Computed values

compound & space group & case & method & remark & result \\
\hline
Ag1 Au1 In1 & #107 & Mg substitutional on In, dopant: Mg, 20% & PBEsol & doubtful: the cells may differ in a second way, such as a distortion that only some of them made, so their differences needn't come from the stated change & mean distance between the dopant and its 12 nearest neighbours 2.981 Å \\
L12 VCo$_{3}$ & - & Nb substitutional on Co, dopant: Nb, 16.7% & PBEsol & - & mean distance between the dopant and its 12 nearest neighbours 2.531 Å; change in cell volume per atom 10.10 % \\
Li1 P1 Sr1 & #187 & Bi substitutional on Sr, 1 out of 8 & r2SCAN & doubtful: the result may have an error that comes from the set-up or the analysis & mean distance between the dopant and its 12 nearest neighbours 3.239 Å \\
Sr7Ca3 & C2/m & Sc substituting for Sr (site 3 of 4), 14.3% Sc & r2SCAN & - & mean distance between the dopant and its 12 nearest neighbours 3.893 Å; change in cell volume per atom -7.862 % \\
In1 Sn1 & #59 & Zn substitutional on In, dopant: Zn, 25% & PBEsol & - & mean distance between the dopant and its 12 nearest neighbours 3.244 Å; change in cell volume per atom -4.779 % \\
BaZrO3 & I4/mcm & Y substituting for Ba, 1 in 8 & r2SCAN & doubtful: the result may have an error that comes from the set-up or the analysis & mean distance between the dopant and its 12 nearest neighbours 2.882 Å \\
Ca2 Pt1 Sr1 Y1 & #10 & W substitutional on Sr, 1 out of 6 & PBEsol & - & mean distance between the dopant and its 12 nearest neighbours 3.529 Å; change in cell volume per atom -7.231 % \\
L12 Ni$_{3}$Al & - & Pb substitutional on Ni, dopant: Pb, 4.17% & r2SCAN & - & mean distance between the dopant and its 12 nearest neighbours 2.639 Å; change in cell volume per atom 3.735 % \\
Ag15 Au1 In4 & #123 & Ga substitutional on In (site 2 of 2), 1 out of 8 & r2SCAN & doubtful: the cell, or its vacuum, may be too small for this result & mean distance between the dopant and its 12 nearest neighbours 2.915 Å \\
6H-BaRuO$_{3}$ & #194 & Lu substitutional on Ba (site 2 of 2), 1 out of 6 & r2SCAN & doubtful: the result may have an error that comes from the set-up or the analysis & mean distance between the dopant and its 12 nearest neighbours 2.754 Å \\
LaScGa6 & P4/mmm & Ge substituting for Ga (next to 8 Ga, 2 La and 2 Sc), 1 in 24 & r2SCAN & doubtful: the cell, or its vacuum, may be too small for this result & mean distance between the dopant and its 12 nearest neighbours 3.105 Å \\
Al1 Cl1 Hg1 S1 & #156 & Ag substitutional on Hg, 1 out of 9 & r2SCAN+D3(BJ) & doubtful: a label or description may not fit the structure that was computed & mean distance between the dopant and its 12 nearest neighbours 3.642 Å \\
Ba2 Nb2 O7 & #4 & Na substitutional on Ba (12-fold site), 1 out of 8 & r2SCAN & doubtful: the result may have an error that comes from the set-up or the analysis & mean distance between the dopant and its 12 nearest neighbours 2.920 Å \\
Ag1 Cu3 Zn4 & #123 & Cd substitutional on Cu (site 3 of 3), 1 out of 12 & r2SCAN & - & mean distance between the dopant and its 12 nearest neighbours 2.719 Å; change in cell volume per atom 2.338 % \\
rhombohedral perovskite LaAlO$_{3}$ & - & vanadium substitutional on La, 1 out of 8 & PBEsol & doubtful: the result may have an error that comes from the set-up or the analysis & mean distance between the dopant and its 12 nearest neighbours 2.536 Å \\
Co5 Pd2 Pt3 & #123 & Au substitutional on Co (next to 4 Co, 4 Pd and 4 Pt), dopant: Au, 10% & r2SCAN & - & mean distance between the dopant and its 12 nearest neighbours 2.762 Å; change in cell volume per atom 2.853 % \\
Bi1 Ga1 In6 & #123 & Cd substitutional on In (next to 4 Ga and 8 In), 1 out of 24 & PBEsol & - & mean distance between the dopant and its 12 nearest neighbours 3.212 Å; change in cell volume per atom -0.508 % \\
In3Sn & P4/mmm & Ge substituting for Sn, 1 in 8 & PBEsol & - & mean distance between the dopant and its 12 nearest neighbours 3.255 Å; change in cell volume per atom -1.383 % \\
In1 Ni3 & #194 & Si substitutional on Ni, 1 out of 18 & r2SCAN & doubtful: the result may have an error that comes from the set-up or the analysis & mean distance between the dopant and its 12 nearest neighbours 2.628 Å \\
α′-Ag$_{3}$In & - & Bi substitutional on Ag, 1 out of 24 & r2SCAN & - & mean distance between the dopant and its 12 nearest neighbours 3.099 Å; change in cell volume per atom 3.098 % \\
Co1 Fe11 & #187 & Al substitutional on Fe (site 6 of 6), dopant: Al, 2.27% & r2SCAN & doubtful: the cells may be in different spin or electronic states, so their differences needn't come from the stated change & mean distance between the dopant and its 12 nearest neighbours 2.563 Å \\
La4RuSn & C2/c & Ca substituting for La (next to 8 La, 2 Ru and 2 Sn), 1 in 16 & r2SCAN & - & mean distance between the dopant and its 12 nearest neighbours 3.629 Å \\
L10 AuCu & #123 & Co substitutional on Au, 1 out of 16 & r2SCAN & - & mean distance between the dopant and its 12 nearest neighbours 2.675 Å; change in cell volume per atom -1.181 % \\
Ag9 Al2 Zn1 & #123 & Cu substitutional on Ag (site 3 of 4), 1 out of 18 & r2SCAN & - & mean distance between the dopant and its 12 nearest neighbours 2.808 Å; change in cell volume per atom -1.496 % \\
Nb5Te4 & I4/m & Ga substituting for Nb (12-fold site), 1 in 25 & r2SCAN & doubtful: the cells may differ in a second way, such as a distortion that only some of them made, so their differences needn't come from the stated change & mean distance between the dopant and its 12 nearest neighbours 2.854 Å \\
Pd3In & Pm-3m & Cd substituting for Pd, 1 in 24 & r2SCAN & - & mean distance between the dopant and its 12 nearest neighbours 2.856 Å; change in cell volume per atom 0.903 % \\
L12 Fe$_{3}$Pt & - & Ge substitutional on Fe, 1 out of 24 & r2SCAN & - & mean distance between the dopant and its 12 nearest neighbours 2.659 Å \\
Ag5 Al1 & #59 & Si substitutional on Al, 1 out of 4 & r2SCAN & - & mean distance between the dopant and its 12 nearest neighbours 2.868 Å; change in cell volume per atom -0.058 % \\
rhombohedral perovskite KNbO$_{3}$ & - & Zr substitutional on K, 1 out of 7 & r2SCAN & doubtful: the result may have an error that comes from the set-up or the analysis & mean distance between the dopant and its 12 nearest neighbours 2.694 Å \\
cubic BaSnO$_{3}$ & #221 & Gd substitutional on Ba, dopant: Gd, 25% & PBEsol & doubtful: the result may have an error that comes from the set-up or the analysis & mean distance between the dopant and its 12 nearest neighbours 2.774 Å \\